Computed values

| compound | case | method | remark | energy of the substitutional C above the most stable state of C there [eV] | energy of the interstitial C above the most stable state of C there [eV] |
|---|---|---|---|---|---|
| C transport along the coincidence interface of Cu(111) with W(110) | 10:8 lattice match, 5.3° rotation, strains of -0.3% and -2.3% in W | RPBE | the same calculation in r2SCAN missed its lab check; an idealized interface | 0.83 | 0.00 |